Q: What does PBEsol give for Be₃ZnO₄ in I-42m (under biaxial strain of +1.5% in the (001) plane)?
A: The wavenumber of the lowest-lying optical phonon at the Brillouin zone centre (negative if imaginary) is 246.2 cm⁻¹, the average ε∞ is 3.492, the directionally averaged long-wavelength refractive index is 1.869 and the extraordinary minus ordinary refractive index is -0.008.

Q: What does MACE-MPA-0 (machine-learned potential) give for CoAuGa₃ in P3m1?
A: The wavenumber of the lowest-lying optical phonon at the Brillouin zone centre (negative if imaginary) is 67.75 cm⁻¹.

Q: What does optB86b-vdW give for dicobalt phosphide in Fm-3m?
A: The wavenumber of the lowest-lying optical phonon at the Brillouin zone centre (negative if imaginary) is 304.4 cm⁻¹.

Task: estimate the PW91 result for NbMnCoAl in F-43m (-1% biaxial strain in the (001) plane).
Answer: wavenumber of the lowest-lying optical phonon at the Brillouin zone centre (negative if imaginary) 214.2 cm⁻¹

Task: estimate the r2SCAN result for C11b NbSi2 in I4/mmm (+1% biaxial strain in the (001) plane).
Answer: wavenumber of the lowest-lying optical phonon at the Brillouin zone centre (negative if imaginary) 245.9 cm⁻¹

Task: estimate the MACE-MPA-0 (machine-learned potential) result for LaIr3Ge2 in P6/mmm (+1.5% uniaxial strain along [1-100]).
Answer: wavenumber of the lowest-lying optical phonon at the Brillouin zone centre (negative if imaginary) 45.34 cm⁻¹

Q: What does LDA give for galena (PbS) in Fm-3m (-0.75% uniaxial strain along [001])?
A: The wavenumber of the lowest-lying optical phonon at the Brillouin zone centre (negative if imaginary) is 78.55 cm⁻¹.

Q: What does PET-OMat-S (machine-learned potential) give for LaLi₆Sc in R-3m?
A: The wavenumber of the lowest-lying optical phonon at the Brillouin zone centre (negative if imaginary) is 34.72 cm⁻¹.

Q: What does PET-OMat-S (machine-learned potential) give for Li4Ru3NiO8 in R-3m?
A: The wavenumber of the lowest-lying optical phonon at the Brillouin zone centre (negative if imaginary) is -130.0 cm⁻¹.

Q: What does rev-vdW-DF2 give for SiS2-type beryllium chloride?
A: The wavenumber of the lowest-lying optical phonon at the Brillouin zone centre (negative if imaginary) is 76.75 cm⁻¹.

Q: What does PBEsol give for TiVN₂ in Pmm2?
A: The wavenumber of the lowest-lying optical phonon at the Brillouin zone centre (negative if imaginary) is 253.9 cm⁻¹.

Task: estimate the EAM (force field) result for hcp Cu in P63/mmc.
Answer: wavenumber of the lowest-lying optical phonon at the Brillouin zone centre (negative if imaginary) 88.66 cm⁻¹